First-principles data

formula, space group, functional, remark, result
Na2AuH5, I4mm, r²SCAN, -, hole mass (harmonic mean over directions) 0.639 m_e
Pb3MgGeTe5, #160, r²SCAN, -, hole mass (harmonic mean over directions) 0.140 m_e
Cs2NaSbSe4, #121, GGA-PBEsol, doubtful, hole mass (harmonic mean over directions) 1.739 m_e
Rb2HgGeSe4, #82, HLE17, -, hole mass (harmonic mean over directions) 1.157 m_e
B2NP, #115, r2SCAN+D4, -, hole mass (harmonic mean over directions) 0.272 m_e
LiZnBiF6, #143, GGA-PBEsol, -, hole mass (harmonic mean over directions) 2.010 m_e; shear modulus (Hill average) 27.38 GPa; Young's modulus (Hill average) 71.24 GPa; elastic constant C11 84.27 GPa; elastic constant C12 35.91 GPa
BaSrSe2O6, #148, GGA-PBEsol, -, hole mass (harmonic mean over directions) 2.238 m_e; shear modulus (Hill average) 20.85 GPa; Young's modulus (Hill average) 54.83 GPa; elastic constant C11 103.3 GPa; elastic constant C12 48.37 GPa
Bi3SbSe6, #6, SCAN+rVV10, -, hole mass (harmonic mean over directions) 0.200 m_e; energy of mixing from Bi2Se3 and Sb2Se3 in the R-3m structure 1.079 meV/atom
Cd2SnSiAsSb3, #1, HISS, -, hole mass (harmonic mean over directions) 0.129 m_e
AgCuSc2S4, I-42m, r²SCAN, -, hole mass (harmonic mean over directions) 1.304 m_e; highest zone-centre vibration of the computed cell 345.4 cm⁻¹
Mg2LaTaO6, #12, TM, doubtful, hole mass (harmonic mean over directions) 1.668 m_e
SrSnSeO6, #149, PBEsol+D3(BJ), doubtful, hole mass (harmonic mean over directions) 4.044 m_e
SbInO3, Pna21, GGA-PBEsol, -, hole mass (harmonic mean over directions) 1.573 m_e; shear modulus (Hill average) 31.29 GPa; Young's modulus (Hill average) 84.67 GPa; Poisson's ratio (Hill average) 0.353; longitudinal speed of sound in a polycrystal 4.470 km/s
K4PdPtS4, #8, N12, doubtful, hole mass (harmonic mean over directions) 1.459 m_e
LiTiRuSb, #216, AM05, -, hole mass (harmonic mean over directions) 0.780 m_e
ZrSi2O6, #162, OFR2, -, hole mass (harmonic mean over directions) 1.686 m_e
MgCuP, #216, DFT-LDA, -, hole mass (harmonic mean over directions) 0.225 m_e
MgHgZn2S4, #160, r²SCAN, -, hole mass (harmonic mean over directions) 0.498 m_e
Cd3STeSe, #8, HISS, -, hole mass (harmonic mean over directions) 0.308 m_e; energy of mixing from Cd3STe2 and Cd3SSe2 in the P3m1 structure 4.885 meV/atom
BaMgTe2, R-3m, GGA-PBEsol, -, hole mass (harmonic mean over directions) 0.283 m_e; shear modulus (Hill average) 18.16 GPa; Young's modulus (Hill average) 47.27 GPa; elastic constant C11 58.93 GPa; elastic constant C12 28.66 GPa
NaAuSnSe2, #13, GGA-PBEsol, doubtful: the gap is so narrow that the bands may be inverted, hole mass (harmonic mean over directions) 0.416 m_e
NaFeO3, R-3c, HSE, not the ground state; doubtful, hole mass (harmonic mean over directions) 1.671 m_e
RaSrSTe, #160, GGA-PBEsol, -, hole mass (harmonic mean over directions) 0.448 m_e; shear modulus (Hill average) 21.69 GPa; Young's modulus (Hill average) 54.79 GPa; elastic constant C11 63.26 GPa; elastic constant C12 22.26 GPa
GaSc3AlN5, P1, DFT-LDA, doubtful, hole mass (harmonic mean over directions) 3.325 m_e